DFT results

Compound	Symmetry	System	Theory	Remark	Cell volume per atom [Å3/atom]
rock-salt SrTe	Fm-3m	-1.2% uniaxial strain along [001]	DFT (LDA)	-	34.4
W2Rh3Co3	Amm2	-	DFT (LDA)	doubtful	12.4